Calculated properties

germanium (Ge), (S_Ge–V_Ge) defect complex, at the measured lattice, charge -2, C3v symmetry, atom: the defect's S, with 3 Ge as neighbours by RPBE → Einstein frequency along the stiffest axis (all other atoms fixed, 64-site supercell, single k-point) 235 cm^-1
cubic Sc2O3 (space group Ia-3), F on O's site next to interstitial H, charge -1, C1 symmetry, atom: the defect's H, with 4 Sc and 6 O as neighbours by r²SCAN → Einstein frequency along the stiffest axis (all other atoms fixed) 1394 cm^-1, single-atom vibrational frequency along the axis of intermediate stiffness with all other atoms frozen 1237 cm^-1, lowest principal Einstein frequency of the atom with the rest of the lattice held fixed 884 cm^-1
hexagonal lanthanum sesquioxide (space group P-3m1), (Y_La–O_i) defect complex, charge -2, at a 4-fold site of O, C1 symmetry, atom: the defect's O, with 1 Y, 3 La and 4 O as neighbours by r²SCAN (remark: the structure may be metastable in r2SCAN) → Einstein frequency along the stiffest axis (all other atoms fixed) 438 cm^-1, single-atom vibrational frequency along the axis of intermediate stiffness with all other atoms frozen 397 cm^-1, lowest principal Einstein frequency of the atom with the rest of the lattice held fixed 372 cm^-1
rhombohedral perovskite lanthanum aluminium oxide, (N_O–N_O) defect complex, charge +4, C1 symmetry, atom: the other of the defect's two N, with 1 N and 2 La as neighbours by r²SCAN (remark: the structure may be metastable in r2SCAN) → Einstein frequency along the stiffest axis (all other atoms fixed) 1614 cm^-1, single-atom vibrational frequency along the axis of intermediate stiffness with all other atoms frozen 353 cm^-1, lowest principal Einstein frequency of the atom with the rest of the lattice held fixed 296 cm^-1
monoclinic zirconium(IV) oxide, (C_O–Ge_Zr) defect complex, charge -2, at a 4-fold site of O, C1 symmetry, atom: the defect's C, with 1 Ge, 3 Zr and 2 O as neighbours by RPBE at r²SCAN's lattice → Einstein frequency along the stiffest axis (all other atoms fixed) 749 cm^-1
HfZrO4 (space group Pc), N on O's site next to Sr on Hf's site, polar orthorhombic phase, Hf and Zr in alternate (001) planes, charge +2, at a 3-fold site of O, C1 symmetry, atom: the defect's N, with 2 O, 1 Zr, 1 Sr and 1 Hf as neighbours by r²SCAN → Einstein frequency along the stiffest axis (all other atoms fixed) 923 cm^-1, single-atom vibrational frequency along the axis of intermediate stiffness with all other atoms frozen 806 cm^-1, lowest principal Einstein frequency of the atom with the rest of the lattice held fixed 358 cm^-1
zincblende SiGe, (B_Ge–P_Ge) defect complex, an ordered alloy, charge 0, Cs symmetry, atom: the defect's P, with 4 Si as neighbours by r²SCAN → Einstein frequency along the stiffest axis (all other atoms fixed) 321 cm^-1, single-atom vibrational frequency along the axis of intermediate stiffness with all other atoms frozen 316 cm^-1, lowest principal Einstein frequency of the atom with the rest of the lattice held fixed 298 cm^-1
h-boron nitride, (Mg_B–N_B) defect complex, at the measured lattice, charge 0, C1 symmetry, atom: the defect's N, with 3 N as neighbours by r²SCAN → Einstein frequency along the stiffest axis (all other atoms fixed) 1092 cm^-1, single-atom vibrational frequency along the axis of intermediate stiffness with all other atoms frozen 972 cm^-1, lowest principal Einstein frequency of the atom with the rest of the lattice held fixed 310 cm^-1